Calculated properties

Calculations on Cp2Ru on a clean W(110) surface (coverage 0.88 per nm², intact) with r²SCAN+rVV10 (remark: partly dissociated, with a bond stretched by over 18%) yield a work function change upon adsorption of -1.28 eV.